In2O3 in the amorphous state, reaction In-O + HBr → In-Br + H-O of one molecule with one In-O bond, local geometry of one bond selected for a low transition state: length 2.06 Å, In–O–In angles involving it 119° and 122°, 5 O nearest neighbours at the attacked In, 3 In at the leaving O by PBE0-D3(BJ) on r2SCAN+rVV10 geometries (remark: a learned potential made the glass) → theoretical E_g (Γ point, unreacted cell without the molecule) 2.79 eV
hydrogenated amorphous carbon (a-C:H) with 36% H (modelled as C96H54), reaction C=C + NH3 → C(NH2)-CH of one molecule with one C=C bond, at one 1.32 Å bond picked as typical, with the attacked C bonded to 3 C, and the double bond's other C to 3 C at angles of 116° and 126° to the bond by r2SCAN+rVV10 (remark: the glass is a bond-switching model) → theoretical E_g (Γ point, unreacted cell without the molecule) 2.04 eV, theoretical zone-centre energy gap of the cell before the neighbouring molecule reacts 2.02 eV, theoretical Γ-point band gap of the cell at the transition state 1.62 eV, theoretical Γ-point band gap of the product supercell 1.93 eV
Si30B8O72 model of borosilicate glass with four B for every 15 Si, reaction B-O + H2 → B-H + H-O of one molecule with one B-O bond, one typical scissile bond of 1.36 Å, first coordination shell of the attacked B: 3 O, of the leaving O: 1 B and 1 Si subtending 125° by PBE0-D3(BJ) on r2SCAN+rVV10 geometries (remark: the glass is a bond-switching model) → theoretical E_g (Γ point, unreacted cell without the molecule) 8.24 eV, theoretical zone-centre energy gap of the cell before the neighbouring molecule reacts 8.29 eV
amorphous Zr2Al2O7, reaction Zr-O + HBr → Zr-Br + H-O of one molecule with one Zr-O bond, at one 2.11 Å bond picked as typical, with the attacked Zr bonded to 7 O, and the leaving O to 1 Al and 2 Zr at angles of 107° and 115° to the bond by r2SCAN+rVV10 (remark: a learned potential made the glass; the molecule falls apart with no barrier; the attacked bond doesn't fully break) → theoretical Γ-point band gap of the product supercell 3.83 eV
Ga2O3 in the amorphous state, reaction Ga-O + HCl → Ga-Cl + H-O of one molecule with one Ga-O bond, attack at Ga 4-fold coordinated by O, leaving O 2-fold coordinated by Ga with a 103° bond angle, one 1.79 Å bond chosen for low TS and product energies by PBE0-D3(BJ) on r2SCAN+rVV10 geometries (remark: a learned potential made the glass) → theoretical E_g (Γ point, unreacted cell without the molecule) 4.58 eV
amorphous HfSiO4, reaction Hf-O + H2S → Hf-SH + H-O of one molecule with one Hf-O bond, at one 1.97 Å bond picked for a low product, with the attacked Hf bonded to 6 O, and the leaving O to 2 Hf at an angle of 107° to the bond by PBE0-D3(BJ) on r2SCAN+rVV10 geometries (remark: a learned potential made the glass) → theoretical E_g (Γ point, unreacted cell without the molecule) 6.72 eV, theoretical zone-centre energy gap of the cell before the neighbouring molecule reacts 6.63 eV
InGaZnO4 in the amorphous state, reaction Zn-O + HBr → Zn-Br + H-O of one molecule with one Zn-O bond, representative Zn–O bond of 1.97 Å, attacked Zn 4-coordinated by O, leaving O bonded to 1 Zn, 1 Ga and 2 In at 104°, 106° and 112° to the bond by PBE0-D3(BJ) on r2SCAN+rVV10 geometries (remark: a learned potential made the glass) → theoretical E_g (Γ point, unreacted cell without the molecule) 3.34 eV
Si-rich hydrogenated amorphous silicon nitride (a-SiN:H, 13 at.% H, Si52N56H16 supercell), reaction Si-N + HCl → Si-Cl + H-N of one molecule with one Si-N bond, at one reaction site screened for a low transition-state energy, with a 1.78 Å bond, first shell of attacked Si: 3 N and 1 Si, of leaving N: 3 Si at 103° and 113° from that bond by r2SCAN+rVV10 (remark: the glass is a bond-switching model) → theoretical E_g (Γ point, unreacted cell without the molecule) 2.51 eV, theoretical zone-centre energy gap of the cell before the neighbouring molecule reacts 2.48 eV
GeSe in the amorphous state, reaction Ge-Ge + NH3 → Ge-NH2 + H-Ge of one molecule with one Ge-Ge bond, bond length 2.6 Å at one typical site, Ge under attack bonded to 3 Se and 1 Ge, leaving Ge to 2 Se and 1 Ge, inclined 94° and 103° to the bond by PBE0-D3(BJ) on r2SCAN+rVV10 geometries (remark: a learned potential made the glass; the attacked bond doesn't fully break) → theoretical Γ-point band gap of the cell at the transition state 1.98 eV, theoretical Γ-point band gap of the product supercell 1.97 eV
porous organosilicate glass (SiCOH) with a CH3:Si ratio of 2:3 (Si27C18O45H54 model), reaction Si-CH3 + H2S → Si-SH + CH4 of one molecule with one Si-CH3 bond, for one representative 1.84 Å Si–C bond, attacked Si coordinated by 3 O and 1 C, leaving C by 3 H and 1 Si, at 110°, 111° and 111° to the breaking bond by r2SCAN+rVV10 (remark: the glass is a bond-switching model) → theoretical E_g (Γ point, unreacted cell without the molecule) 6.24 eV, theoretical zone-centre energy gap of the cell before the neighbouring molecule reacts 5.20 eV, theoretical Γ-point band gap of the cell at the transition state 4.34 eV, theoretical Γ-point band gap of the product supercell 5.21 eV
hydrogenated amorphous silicon, with 10% H (modelled as H12Si108), reaction Si-H + HBr → Si-Br + H2 of one molecule with one Si-H bond, at one 1.5 Å bond picked as typical, with the attacked Si bonded to 2 H and 2 Si, and the leaving H to 1 Si by PBE0-D3(BJ) on r2SCAN+rVV10 geometries (remark: a learned potential made the glass) → theoretical E_g (Γ point, unreacted cell without the molecule) 2.23 eV
SiOₓ (amorphous, x = 1.5, cell formula Si44O66), reaction Si-Si + HCl → Si-Cl + H-Si of one molecule with one Si-Si bond, one bond (d = 2.42 Å) picked for its low-lying product, attacked Si with 2 O and 2 Si neighbours, leaving Si with 2 O and 2 Si neighbours at 102°, 111°, 117° to the bond by r2SCAN+rVV10 (remark: the glass is a bond-switching model; the highest of 3 saddles) → theoretical Γ-point band gap of the cell at the transition state 2.62 eV
amorphous Nb2O5, reaction Nb-O + CH3OH → Nb-OCH3 + H-O of one molecule with one Nb-O bond, at one 1.83 Å bond picked as typical, with the attacked Nb bonded to 5 O, and the leaving O to 2 Nb at an angle of 136° to the bond by PBE0-D3(BJ) on r2SCAN+rVV10 geometries (remark: a learned potential made the glass; the attacked bond doesn't fully break; the search may have missed a lower form) → theoretical Γ-point band gap of the cell at the transition state 4.98 eV, theoretical Γ-point band gap of the product supercell 4.92 eV
amorphous TiSi2O6, reaction Ti-O + NH3 → Ti-NH2 + H-O of one molecule with one Ti-O bond, at one 1.82 Å bond picked for a low transition state, with the attacked Ti bonded to 4 O, and the leaving O to 2 Ti at an angle of 131° to the bond by PBE0-D3(BJ) on r2SCAN+rVV10 geometries (remark: a learned potential made the glass; a higher saddle may lie on the way) → theoretical Γ-point band gap of the cell at the transition state 5.18 eV
OSG network (SiCOH) of composition Si22C22O33H66 with as many CH3 groups as silicon atoms, reaction Si-CH3 + H2S → Si-SH + CH4 of one molecule with one Si-CH3 bond, for one representative 1.85 Å Si–C bond, attacked Si coordinated by 3 O and 1 C, leaving C by 3 H and 1 Si, at 110°, 111° and 112° to the breaking bond by PBE0-D3(BJ) on r2SCAN+rVV10 geometries (remark: the glass is a bond-switching model) → theoretical E_g (Γ point, unreacted cell without the molecule) 7.65 eV, theoretical zone-centre energy gap of the cell before the neighbouring molecule reacts 6.65 eV, theoretical Γ-point band gap of the cell at the transition state 5.54 eV, theoretical Γ-point band gap of the product supercell 6.91 eV
MgSiO3 in the amorphous state, reaction Mg-O + NH3 → Mg-NH2 + H-O of one molecule with one Mg-O bond, attack at Mg in 5-fold O coordination, breaking a typical 2.09 Å bond to O, which has 1 Si and 3 Mg nearest neighbors and bond angles of 91°, 95° and 104° with that bond by PBE0-D3(BJ) on r2SCAN+rVV10 geometries (remark: a learned potential made the glass) → theoretical E_g (Γ point, unreacted cell without the molecule) 6.20 eV, theoretical zone-centre energy gap of the cell before the neighbouring molecule reacts 5.90 eV, theoretical Γ-point band gap of the product supercell 5.93 eV
CaMgSi2O6 in the amorphous state, reaction Si-O + HF → Si-F + H-O of one molecule with one Si-O bond, at one 1.62 Å bond of the attacked SiO4 unit, selected for low transition-state energy, the leaving O bound to 1 Si and 2 Mg at 110° and 120° from the bond by PBE0-D3(BJ) on r2SCAN+rVV10 geometries (remark: a learned potential made the glass; the highest of 2 saddles; the attacked bond doesn't fully break) → theoretical Γ-point band gap of the cell at the transition state 6.57 eV
Al2SiO5 in the amorphous state, reaction Al-O + HBr → Al-Br + H-O of one molecule with one Al-O bond, one typical bond, r = 1.75 Å, θ(Al–O–Al) = 93°/146° to it, nearest neighbors of attacked Al: 4 O, of leaving O: 3 Al by PBE0-D3(BJ) on r2SCAN+rVV10 geometries (remark: a learned potential made the glass; the molecule splits at another bond first) → theoretical Γ-point band gap of the product supercell 6.53 eV
amorphous SiBCN (hydrogen content 8 at.%, cell composition Si28B24N54C8H10), reaction B-C + CH3OH → B-OCH3 + H-C of one molecule with one B-C bond, single bond of length 1.64 Å chosen for a low saddle-point energy, nearest neighbours 1 N and 2 C for the attacked B, 2 B and 2 Si for the leaving C, angles to the bond at the latter 91°, 117° and 121° by PBE0-D3(BJ) on r2SCAN+rVV10 geometries (remark: the glass is a bond-switching model; this glass's gap and easiest reactions may be those of defects) → theoretical E_g (Γ point, unreacted cell without the molecule) 3.82 eV
Zn2SiO4 in the amorphous state, reaction Zn-O + CH3OH → Zn-OCH3 + H-O of one molecule with one Zn-O bond, d(Zn–O) = 2.05 Å, site selected for a low-lying TS and product, Zn attacked (4 O neighbours), O leaving (1 Si + 2 Zn, at 121° and 122° to the bond) by r2SCAN+rVV10 (remark: a learned potential made the glass) → theoretical E_g (Γ point, unreacted cell without the molecule) 2.74 eV, theoretical zone-centre energy gap of the cell before the neighbouring molecule reacts 2.82 eV, theoretical Γ-point band gap of the cell at the transition state 2.85 eV, theoretical Γ-point band gap of the product supercell 2.87 eV
fluorinated silicate glass (SiOF) containing 7 at.% F (Si36F8O68 cell), reaction Si-O + HBr → Si-Br + H-O of one molecule with one Si-O bond, one typical bond, r = 1.62 Å, θ(Si–O–Si) = 142°, nearest neighbors of attacked Si: 4 O, of leaving O: 2 Si by r2SCAN+rVV10 (remark: the glass is a bond-switching model; the highest of 2 saddles) → theoretical Γ-point band gap of the cell at the transition state 4.77 eV
SnO2 in the amorphous state, reaction Sn-O + HCl → Sn-Cl + H-O of one molecule with one Sn-O bond, one typical bond, r = 2.22 Å, θ(Sn–O–Sn) = 113°/139° to it, nearest neighbors of attacked Sn: 7 O, of leaving O: 3 Sn by PBE0-D3(BJ) on r2SCAN+rVV10 geometries (remark: a learned potential made the glass; the molecule falls apart with no barrier; the attacked bond doesn't fully break) → theoretical Γ-point band gap of the product supercell 2.72 eV
LaAlO3 in the amorphous state, reaction La-O + CH3OH → La-OCH3 + H-O of one molecule with one La-O bond, at one 2.37 Å La–O bond chosen for a low-energy product, with the attacked La bonded to 6 O and the leaving O bonded to 4 La at 96°, 115° and 138° to the bond by PBE0-D3(BJ) on r2SCAN+rVV10 geometries (remark: a learned potential made the glass) → theoretical E_g (Γ point, unreacted cell without the molecule) 6.04 eV
densified amorphous SiO2, reaction Si-O + HCl → Si-Cl + H-O of one molecule with one Si-O bond, at one 1.63 Å bond picked as typical, with the attacked Si bonded to 4 O, and the leaving O to 2 Si at an angle of 124° to the bond by r2SCAN+rVV10 (remark: the glass is a bond-switching model; the attacked bond doesn't fully break) → theoretical Γ-point band gap of the cell at the transition state 5.21 eV, theoretical Γ-point band gap of the product supercell 5.41 eV